First-principles data

r2SCAN on HSE06 geometries run on baddeleyite-type HfO2, niobium at the hafnium position adjacent to lanthanum at the hafnium position, charge +1, spin 1/2, about C1 symmetry, nucleus: Hf with 7 O at 2.02 to 2.50 Å, 2.5 Å from the atom with the most spin (remark: the isotropic part lacks core polarization) finished: ¹⁷⁷Hf isotropic hyperfine parameter a_iso = -18.3 MHz, axial part (A∥ − A_iso)/2 of the ¹⁷⁷Hf hyperfine tensor = -0.80 MHz
HSE06 ΔSCF on r2SCAN+rVV10 geometries run on α-cristobalite SiO2(101) with 4.9 single silanols per nm², C atom (in C7H9MgO3; bonded to H and 2 C; C-C 1.37 to 1.50 Å) of the adsorbed product of the step O-Mg(EtCp)* + O3 → O-Mg(EtCpO3)* (earlier: Mg(EtCp)2 binds at O-H and loses EtCp as EtCpH), coverage 0.61 per nm² (remark: not checked against measurements; the product may have lower forms) finished: core-level C 1s binding-energy shift (relative to C bonded to H, 2 C and Mg in gaseous Mg(EtCp)2, C-C 1.42 Å, C-Mg 2.32 Å) = -0.66 eV
optB88-vdW//rev-vdW-DF2 run on reaction Rh(EtCp)(chd)* → Rh(chd)* + (EtCp)* on Rh(211) precovered with 1.1 (EtCp) per nm², 1.78 nm² cell, chd: 1,3-cyclohexadiene (remark: the same calculation in rev-vdW-DF2 missed its lab check on clean surfaces' barriers; DFT didn't follow the whole path) finished: transition-state energy referenced to the vapor-phase reactant = -3.14 eV
HSE06 on r2SCAN geometries run on amorphous InGaZnO4 (cooled at 3 K/ps), O atom (bonded to 1 In, 1 Ga and 2 Zn at 1.85 to 2.23 Å), defect-free, quenched sample 6 (remark: such values missed their lab check; a learned potential made the glass) finished: ¹⁷O quadrupolar coupling constant C_Q = -2.40 MHz
DFT-r2SCAN run on Bi at the symmetric Σ7 [-111] tilt grain boundary on the (321) plane in bcc Mo, solute concentration at the boundary of 1 atom/0.93 nm² (remark: not checked against measurements) finished: surface binding energy of the solute relative to a substitutional site in bulk Mo, negative for binding, at the most stable site on either fracture surface = -4.64 eV
RPBE//rev-vdW-DF2 run on step in which adsorbed cyclo[CCHCHCHCH] gives up H to the Al-terminated ZrAl3(110) surface of the D0_23 phase, leaving cyclo[CCCHCHCH]* (remark: not checked against measurements) finished: energy of reaction with all species adsorbed separately = 0.32 eV
DFT-PBEsol run on clean Si(111)-2×2 with adatoms, band of the scissor of PH2 bonded to Si (one mode per cell) at the reacting site after the step PH3(g) → PH2* + H* (at an adatom and the nearest rest atom (bare Si and bare Si)), 1.5 nm² cell (remark: not checked against measurements; the product may have lower forms) finished: integrated IR absorption intensity per cell, polarised along the surface normal = 1.0 km/mol
r2SCAN+rVV10 run on hydroxylated α-Al2O3(0001) (15.3 bridging OH/nm²), loss peak (mostly the O-H stretch of weakly hydrogen-bonded OH bonded to two Al) in the infrared difference spectrum (after less before, reacting groups only, field normal to the surface, 20 cm-1 line width) of the step O-SiMe3* + ZnEt2 → O-ZnEt* + SiMe3Et (earlier: SiMe3(NMe2) binds at O-H and loses NMe2 as HNMe2), cell area 1.4 nm² (remark: such values missed their lab check in r2SCAN+rVV10; the product may have lower forms) finished: harm. freq. = 3890 1/cm
HSE06 + one-dimensional multiphonon theory run on 4H-SiC, sulfur at the carbon position adjacent to germanium at the silicon position, on the hexagonal C and hexagonal Si sites, net moment 1 μB at charge +1 and 0 μB at charge 0 (remark: the pair isn't bound at some charges; from an extrapolated curve; near or past the s-wave limit, so it only shows fast capture; such values missed their lab check badly, and real capture can be far faster) finished: direct multiphonon-emission cross section for conduction-band electron capture at 300 K, q = +1 = 3.3e-13 cm², direct multiphonon-emission cross section for conduction-band electron capture at 150 K, q = +1 = 6.6e-13 cm², direct multiphonon-emission cross section for conduction-band electron capture at 450 K, q = +1 = 2.2e-13 cm², electron trapping coefficient at 300 K via direct multiphonon emission, trap charge state +1 prior to capture = 6.6e-06 cm³/s, E_a of the electron capture cross section around 300 K, defect initially in charge state +1 = -0.03 eV